Computed values

Crystal; Symmetry; Case; Functional; Result; observed
MnP-type nickel monosilicide; -; uniaxial strain ∥ [010]: +1%; PBE; electronic DOS in a window of about ±0.2 eV centered on the Fermi energy 0.241 states/eV per atom; -
NbPF; Cmmm, No. 65; -; LDA; electronic DOS in a window of about ±0.2 eV centered on the Fermi energy 0.459 states/eV per atom; -
PbMnNb; P-62m, No. 189; lattice fixed to that of NbMnGe; vdW-DF-cx; "electronic DOS in a window of about ±0.2 eV centered on the Fermi energy 0.655 states/eV per atom; spin polarization near the Fermi level 39.42 %; largest single-site spin moment (m_max) 0.766 Bohr magnetons"; -
FeCo; Imma, No. 74; -; PBEsol; "electronic DOS in a window of about ±0.2 eV centered on the Fermi energy 0.692 states/eV per atom; Fermi velocity averaged over the Fermi surface 3.750 10⁵ m/s; spin polarization near the Fermi level -56.99 %; largest single-site spin moment (m_max) 2.628 Bohr magnetons"; Fe0.5Co0.5 (B2, Pm-3m): ordered moment 3 μB (for Fe, ordered alloy, approximate value, polarised neutron diffraction)